Simulation summary

Task: estimate the r2SCAN meta-GGA result for Hf2TiO5 (space group Cmc2_1) (under 8 GPa pressure) (remark: doubtful: the cell's symmetry or starting geometry may have kept it from a lower structure).
Answer: magnetic moment 0.25 μB per atom

Q: What does HSE06 hybrid DFT give for Hf3Nb2C3N2 (space group I4/mmm)?
A: The density of states within about 0.2 eV of the Fermi level is 0.273 states/eV per atom.

Q: What does PET-OMat-S (machine-learned potential) give for V4Mo3Rh (space group P4/mmm) (remark: without LO-TO splitting)?
A: The highest zone-center phonon is 299 cm⁻¹.

Q: What does r2SCAN meta-GGA give for CoIr2Zn (space group P4mm)?
A: The magnetic moment is 0.45 μB per atom.

Task: estimate the PET-OMat-S (machine-learned potential) result for BaIn4As2 (space group C2/m).
Answer: formation energy -0.27 eV per atom

Task: estimate the DFT (PBEsol) result for CoPd5 (space group R32) (under 3 GPa pressure).
Answer: volume 13.9 Å³ per atom

Q: What does HSE06+D3 give for Ga7AlS8 (space group P3m1) (+1% biaxial strain in the (0001) plane)?
A: The theoretical smallest direct gap is 2.599 eV, the hole mass (harmonic mean over directions) is 0.686 m_e, the energy relative to the unstrained cell is 1.750 meV/atom and the mean in-plane stress, positive in tension is 1.374 GPa.

Q: What does DFT (PBEsol) give for Ir3Pt5 (space group P4/mmm) (remark: doubtful)?
A: The density of states within about 0.2 eV of the Fermi level is 1.593 states/eV per atom.

Task: estimate the r2SCAN meta-GGA result for Hf2ScN (space group P6_3/mmc) (under biaxial strain of -1.5% in the (10-10) plane).
Answer: density of states within about 0.2 eV of the Fermi level 0.816 states/eV per atom and mean in-plane stress, positive in tension -4.415 GPa

Task: estimate the r2SCAN meta-GGA result for Ta7Co (space group Pm-3).
Answer: lattice constant a 5.176 Å, density 15.88 g/cm³ and mean distance to the nearest neighbour 2.638 Å

Q: What does r2SCAN meta-GGA give for SnO2 (space group Fd-3m) (+4.5% shear strain between [110] and [001])?
A: The mean distance to the nearest neighbour is 2.093 Å, the shortest distance from Sn to its first shell of neighbours is 2.083 Å and the longest distance from Sn to its first shell of neighbours is 2.120 Å.

Task: estimate the SevenNet-0 (machine-learned potential) result for RePt6Zn (space group P4/mmm).
Answer: shear modulus (Hill average) 46.88 GPa, Young's modulus (Hill average) 132.4 GPa, elastic constant C11 294.9 GPa, elastic constant C12 227.8 GPa, elastic constant C13 229.5 GPa and elastic constant C33 291.3 GPa